Computed values

## SnHgAg$_{2}$Se$_{2}$Te$_{2}$ (Fmm2)
PET-OMAD-S (machine-learned potential) results
G$_{VRH}$: 11.70 GPa
aggregate Young's modulus Y (VRH): 32.32 GPa
Poisson's ratio (Hill): 0.382
polycrystalline longitudinal sound velocity: 3.057 km s⁻¹
transverse acoustic velocity v$_{T}$ in polycrystalline form: 1.337 km s⁻¹
Debye characteristic temperature from elastic data: 144.5 K

## In2LuAlS6 (R3)
MACE-MPA-0 (machine-learned potential) results
G$_{VRH}$: 30.19 GPa
aggregate Young's modulus Y (VRH): 80.15 GPa
second-order elastic constant C$_{11}$: 124.2 GPa
second-order elastic constant C$_{12}$: 64.71 GPa
second-order elastic constant C$_{13}$: 51.51 GPa
second-order elastic constant C$_{33}$: 114.9 GPa

## CdZrZnSn (Pmmm)
PET-MAD-S 1.6 (machine-learned potential) results
G$_{VRH}$: 40.81 GPa
aggregate Young's modulus Y (VRH): 105.9 GPa
Poisson's ratio (Hill): 0.297
polycrystalline longitudinal sound velocity: 4.177 km s⁻¹
transverse acoustic velocity v$_{T}$ in polycrystalline form: 2.245 km s⁻¹
Debye characteristic temperature from elastic data: 275.5 K

## Sr2HfTe4 (Pbam)
DFT (PBEsol) results
G$_{VRH}$: 18.59 GPa
aggregate Young's modulus Y (VRH): 47.72 GPa
Poisson's ratio (Hill): 0.284
polycrystalline longitudinal sound velocity: 3.177 km s⁻¹
transverse acoustic velocity v$_{T}$ in polycrystalline form: 1.746 km s⁻¹

## TlPbRbBr$_{6}$ (P312)
PET-OMAD-S (machine-learned potential) results
G$_{VRH}$: 3.86 GPa
aggregate Young's modulus Y (VRH): 10.42 GPa
second-order elastic constant C$_{11}$: 20.49 GPa
second-order elastic constant C$_{12}$: 14.95 GPa
second-order elastic constant C$_{13}$: 7.68 GPa
second-order elastic constant C$_{33}$: 11.87 GPa

## CaCuGeSi2 (I4mm)
PET-OMat-S (machine-learned potential) results
G$_{VRH}$: 19.70 GPa
aggregate Young's modulus Y (VRH): 54.28 GPa
second-order elastic constant C$_{11}$: 83.50 GPa
second-order elastic constant C$_{12}$: 76.68 GPa
second-order elastic constant C$_{13}$: 52.57 GPa
second-order elastic constant C$_{33}$: 140.8 GPa

## SnZrScC (P6$_{3}$mc)
MACE-MPA-0 (machine-learned potential) results
G$_{VRH}$: 75.90 GPa
aggregate Young's modulus Y (VRH): 188.0 GPa
second-order elastic constant C$_{11}$: 229.0 GPa
second-order elastic constant C$_{12}$: 87.52 GPa
second-order elastic constant C$_{13}$: 57.95 GPa
second-order elastic constant C$_{33}$: 216.3 GPa

## RhCuLaGe$_{2}$ (I-4m2)
PET-OMat-S (machine-learned potential) results
G$_{VRH}$: 40.86 GPa
aggregate Young's modulus Y (VRH): 107.7 GPa
second-order elastic constant C$_{11}$: 152.8 GPa
second-order elastic constant C$_{12}$: 57.96 GPa
second-order elastic constant C$_{13}$: 81.80 GPa
second-order elastic constant C$_{33}$: 138.7 GPa

## PbMg$_{4}$SiO$_{8}$ (P3m1)
PET-OMAD-S+D3(BJ) (machine-learned potential) results
remark: doubtful: the cell is unstable against strain in DFT
G$_{VRH}$: 43.53 GPa
aggregate Young's modulus Y (VRH): 115.4 GPa
second-order elastic constant C$_{11}$: 151.4 GPa
second-order elastic constant C$_{12}$: 83.33 GPa
second-order elastic constant C$_{13}$: 62.97 GPa
second-order elastic constant C$_{33}$: 295.5 GPa

## SnPtSe4 (Imma)
PET-OMAD-S (machine-learned potential) results
G$_{VRH}$: 22.25 GPa
aggregate Young's modulus Y (VRH): 55.10 GPa
Poisson's ratio (Hill): 0.238
polycrystalline longitudinal sound velocity: 3.033 km s⁻¹
transverse acoustic velocity v$_{T}$ in polycrystalline form: 1.778 km s⁻¹
Debye characteristic temperature from elastic data: 201.3 K

## Ba4ZnIn (P4/mmm)
PET-MAD-S 1.6 (machine-learned potential) results
G$_{VRH}$: 9.05 GPa
aggregate Young's modulus Y (VRH): 22.34 GPa
second-order elastic constant C$_{11}$: 30.36 GPa
second-order elastic constant C$_{12}$: 5.20 GPa
second-order elastic constant C$_{13}$: 9.93 GPa
second-order elastic constant C$_{33}$: 17.65 GPa

## BaSrGa4O8 (P-31m)
MACE-MPA-0 (machine-learned potential) results
G$_{VRH}$: 35.64 GPa
aggregate Young's modulus Y (VRH): 94.08 GPa
second-order elastic constant C$_{11}$: 141.8 GPa
second-order elastic constant C$_{12}$: 85.44 GPa
second-order elastic constant C$_{13}$: 48.77 GPa
second-order elastic constant C$_{33}$: 138.6 GPa